First-principles data

crystal, symmetry, case, method, result
AuInNi₄, C2/m, under 5 GPa pressure, SCAN, density of states within about 0.2 eV of the Fermi level 1.162 states/eV per atom
InSSbSe₂, P3m1, uniaxial strain ∥ [112̄0]: +1%, r2SCAN+D3(BJ), mean electron mass 0.18 m_e
N₅TiV₂Zr₂, R3m, uniaxial strain ∥ [0001]: +0.75%, PET-OMat-S (machine-learned potential), "energy relative to the unstrained cell 0.459 meV/atom; uniaxial stress, positive in tension 1.925 GPa"
TaZrSe2, P63/mmc, -, LDA, density of states within about 0.2 eV of the Fermi level 1.018 states/eV per atom